Simulation summary

r²SCAN run on IrRuRbAs2 in I-4m2 finished: closest Ir–As contact distance = 2.43 Å, closest Ru–As contact distance = 2.43 Å, closest Rb–As contact distance = 3.59 Å
r²SCAN+rVV10 run on C6H10CuN8O6 in P-1 finished: Cu 3d electron count per atom (filled states) = 9.3, mean energy of the filled copper 3d states measured from the valence band edge = -2.35 eV, C 2p electron count per atom (filled states) = 1.5, mean energy of the filled carbon 2p states measured from the valence band edge = -7.26 eV, O 2p electron count per atom (filled states) = 4.6, mean energy of the filled oxygen 2p states measured from the valence band edge = -3.95 eV
HSE06 run on caesium tetrachlorocuprate (Cs2CuCl4) in Pnma finished: maximum absolute local magnetic moment on Cu (atomic-sphere integration) = 0.67 μ_B
HSE06 run on tetragonal AuCsCl3 perovskite in I4/mmm finished: calculated minimum direct band gap = 1.03 eV, calculated band gap including spin-orbit coupling = 0.96 eV, calculated minimum vertical band gap in the presence of SOC = 1.00 eV
r²SCAN+U run on FeRb2F4 in I4/mmm finished: electron band mass = 0.51 m0
r²SCAN run on HfTiPt2 in Amm2 finished: magnitude of C_Q(Ti) = 5.79 MHz, highest zero-field quadrupole resonance frequency of the Ti nuclei = 1.12 MHz
r²SCAN shifted to the HSE06 gap run on Cs2HBO2 in Cmc21 finished: long-wavelength refractive index = 1.68, ε_∞ = 2.82, refractive index at 589 nm = 1.70, Δn (long-wavelength limit) = 0.034, refractive-index anisotropy at 589 nm = 0.035, V-number = 41
r²SCAN run on Mo2Ga2Al7 in C2/m finished: bare plasma frequency ω_pl = 3.17 eV, rms Fermi velocity ⟨v_F²⟩^(1/2) = 5.03 ×10⁵ m/s, ρλ = 27.6 ×10⁻¹⁶ Ω m², lowest Drude plasma frequency = 1.87 eV, max. plasma freq. = 3.98 eV, ρλ product along the best axis = 18.8 ×10⁻¹⁶ Ω m²
r²SCAN run on LaCo2Ga2B in P4/mmm finished: lightness (L*) = 74, a* (CIELAB colour) = 1, b* (CIELAB color) = 3, chroma C* = 3
r²SCAN+U run on UK3F7 in I41/a finished: valence-band separation E_v1 − E_v2 within the VBM spin channel = 0.00 eV
r²SCAN run on Fr3LaF6 in C2/m finished: electron band mass = 0.44 m0
r²SCAN run on TiHf5C6 in C2/m finished: real part of the dielectric function at 633 nm = 3.8, imaginary part of the dielectric function at 633 nm = 15